- bare Si(001)-2×1, band of the Si-H stretch of SiH bonded to two Si and Sn (one mode per cell) at the reacting site after the step SiH4(g) → SiH3* + H* (at the two atoms of one dimer (bare Si and bare Sn)), supercell cross-section 2.4 nm²: rev-vdW-DF2 (remark: the product may have lower forms) harm. freq. 2080 cm^-1